DFT results

| Formula | Symmetry | Theory | Result |
|---|---|---|---|
| BiSnSe₃ | P2₁/m | r2SCAN+rVV10 | distance between the nearest tin and selenium atoms 2.77 Å; distance between the nearest bismuth and selenium atoms 2.83 Å |
| MnTa₃Se₈ | Imm2 | r2SCAN+rVV10 | distance between the nearest manganese and selenium atoms 2.49 Å; distance between the nearest tantalum and selenium atoms 2.55 Å |
| Fe5Ir | P4/mmm | r2SCAN | Fe–Fe nearest-neighbor distance 2.49 Å; distance between the nearest iron and iridium atoms 2.58 Å |
| Ni₄PtAl | C2/m | r2SCAN | Ni–Ni nearest-neighbor distance 2.48 Å; distance between the nearest nickel and aluminum atoms 2.51 Å; distance between the nearest platinum and aluminum atoms 2.54 Å |
| Ba₅P₃H | P6₃/mcm | r2SCAN+rVV10 | distance between the nearest barium and hydrogen atoms 2.98 Å; distance between the nearest barium and phosphorus atoms 3.19 Å |
| ScZrAl₂ | P4/mmm | r2SCAN | distance between the nearest zirconium and aluminum atoms 2.99 Å; distance between the nearest scandium and aluminum atoms 3.01 Å |
| Ti₃Cu₄In | P4/mmm | r2SCAN | distance between the nearest copper and indium atoms 2.68 Å; distance between the nearest titanium and copper atoms 2.68 Å |
| SrVF₆ | P1̄ | r2SCAN+U | distance between the nearest vanadium and fluorine atoms 1.81 Å; distance between the nearest strontium and fluorine atoms 2.64 Å |
| C₂₂H₃₀FeO₄ | P1̄ | r2SCAN+rVV10 | distance between the nearest hydrogen and carbon atoms 1.08 Å; distance between the nearest carbon and oxygen atoms 1.21 Å; C–C nearest-neighbor distance 1.42 Å; distance between the nearest iron and carbon atoms 2.03 Å |
| V₁₃Cr₃ | Amm2 | r2SCAN | Cr–Cr nearest-neighbor distance 2.52 Å; distance between the nearest vanadium and chromium atoms 2.54 Å; V–V nearest-neighbor distance 2.56 Å |
| BaIrGe3 | I4mm | r2SCAN | distance between the nearest iridium and germanium atoms 2.46 Å; distance between the nearest barium and germanium atoms 3.35 Å |
| Fe₂OF₃ | Pmn2₁ | r2SCAN+U | distance between the nearest iron and oxygen atoms 1.87 Å; distance between the nearest iron and fluorine atoms 1.97 Å |
| La₈IrGa₃ | P6₃mc | r2SCAN | distance between the nearest lanthanum and iridium atoms 2.80 Å; distance between the nearest lanthanum and gallium atoms 3.07 Å; La–La nearest-neighbor distance 3.31 Å |
| K₃CeSm₃S₈ | R3̄m | r2SCAN+rVV10 | distance between the nearest cerium and sulfur atoms 2.74 Å; distance between the nearest samarium and sulfur atoms 2.81 Å; distance between the nearest potassium and sulfur atoms 3.19 Å |
| Sr₂YUO₆ | P2₁/c | r2SCAN+U | distance between the nearest uranium and oxygen atoms 2.15 Å; distance between the nearest yttrium and oxygen atoms 2.26 Å; distance between the nearest strontium and oxygen atoms 2.50 Å |
| Cs₄AgAuI₂ | P2/m | r2SCAN+rVV10 | distance between the nearest cesium and gold atoms 3.66 Å; distance between the nearest cesium and silver atoms 3.71 Å; distance between the nearest cesium and iodine atoms 3.79 Å |
| Ca₂CuP | Amm2 | r2SCAN | distance between the nearest copper and phosphorus atoms 2.44 Å; distance between the nearest calcium and copper atoms 2.95 Å |
| ErIrSi | Pnma | r2SCAN | distance between the nearest iridium and silicon atoms 2.46 Å; distance between the nearest erbium and silicon atoms 2.90 Å |
| Cu₂Br₁₃ | P1̄ | r2SCAN+rVV10 | distance between the nearest copper and bromine atoms 2.35 Å; Br–Br nearest-neighbor distance 2.43 Å |
| Zn2NpI8 | C2/m | r2SCAN+rVV10 | distance between the nearest zinc and iodine atoms 2.50 Å; distance between the nearest neptunium and iodine atoms 3.00 Å |
| Li₂MnSiSe₄ | Pmn2₁ | r2SCAN | distance between the nearest silicon and selenium atoms 2.27 Å; distance between the nearest lithium and selenium atoms 2.51 Å; distance between the nearest manganese and selenium atoms 2.52 Å |
| KPmSe₂ | R3̄m | r2SCAN+rVV10 | distance between the nearest promethium and selenium atoms 2.95 Å; distance between the nearest potassium and selenium atoms 3.29 Å |
| CaSc₄In₅ | P4/mmm | r2SCAN | distance between the nearest scandium and indium atoms 3.08 Å; distance between the nearest calcium and indium atoms 3.30 Å |
| CsTaVS₅ | P1̄ | r2SCAN+rVV10 | distance between the nearest vanadium and sulfur atoms 2.21 Å; distance between the nearest tantalum and sulfur atoms 2.29 Å; distance between the nearest cesium and sulfur atoms 3.41 Å |
| Cs₂Tl₃Bi | C2/c | r2SCAN | distance between the nearest thallium and bismuth atoms 3.16 Å; Tl–Tl nearest-neighbor distance 3.25 Å; distance between the nearest cesium and thallium atoms 3.92 Å |
| Cs₃Rb₃CaCl₈ | R3̄m | r2SCAN+rVV10 | distance between the nearest calcium and chlorine atoms 2.76 Å; distance between the nearest rubidium and chlorine atoms 3.24 Å; distance between the nearest cesium and chlorine atoms 3.41 Å |
| C₆H₁₃Cl₃CoN₂ | P2₁ | r2SCAN+rVV10 | distance between the nearest nitrogen and hydrogen atoms 1.04 Å; distance between the nearest hydrogen and carbon atoms 1.09 Å; distance between the nearest nitrogen and carbon atoms 1.48 Å; distance between the nearest nitrogen and cobalt atoms 2.05 Å; distance between the nearest cobalt and chlorine atoms 2.23 Å; distance between the nearest hydrogen and chlorine atoms 2.23 Å |
| MgNi₃Sn₃ | R3̄ | r2SCAN | distance between the nearest nickel and tin atoms 2.51 Å; distance between the nearest magnesium and nickel atoms 2.59 Å |
| Rb2SiTe3O12 | R-3m | r2SCAN | distance between the nearest silicon and oxygen atoms 1.78 Å; distance between the nearest tellurium and oxygen atoms 1.87 Å; distance between the nearest rubidium and oxygen atoms 2.99 Å |
| Hf₄Fe₄Ge₇ | I4/mmm | r2SCAN | distance between the nearest iron and germanium atoms 2.46 Å; Ge–Ge nearest-neighbor distance 2.50 Å; distance between the nearest hafnium and germanium atoms 2.71 Å |
| HoPdAs | Pnma | r2SCAN | distance between the nearest palladium and arsenic atoms 2.60 Å; distance between the nearest holmium and arsenic atoms 2.89 Å |
| CsCaInS₃ | Cmcm | r2SCAN+rVV10 | distance between the nearest indium and sulfur atoms 2.41 Å; distance between the nearest calcium and sulfur atoms 2.85 Å; distance between the nearest cesium and sulfur atoms 3.53 Å |